Simulation summary

Formula & Symmetry & Method & Remark & Formation energy [eV/atom] \\
\hline
tetragonal Ti$_2$InSi & P4/mmm & LAK & - & -0.32 \\
cubic Ca$_6$HfSe$_2$S$_6$ & Fm-3m & mBEEF & - & -2.21 \\
rhombohedral CaSnS$_3$ & R-3c & r2SCAN & - & -1.11 \\
trigonal KSnSb & P3m1 & r2SCAN & - & -0.42 \\
rhombohedral ordered Ba$_{0.5}$Ca$_{0.5}$S & R-3m & RPA@r²SCAN & - & -2.47 \\
CuAuCdSiTe4 & I-4 & r²SCAN+D3(BJ) & - & -0.16 \\
cubic Sr$_2$Ge & Fm-3m & r2SCAN & - & -0.64 \\
cubic MgTiAuZn & F-43m & PET-OMat-S (machine-learned potential) & - & -0.34 \\
trigonal Hf$_2$ZrPbSe$_8$ & P3m1 & MACE-MPA-0 (machine-learned potential) & doubtful: it includes the strain energy of another functional's geometry & -1.01 \\
hexagonal Au$_3$Sn$_2$In & P-6m2 & rev-vdW-DF2 & - & 0.01 \\
KSnF3 & P21/m & r2SCAN & - & -2.71 \\
orthorhombic Pb$_4$O$_2$F$_2$IBr & Cmm2 & r2SCAN & - & -1.68 \\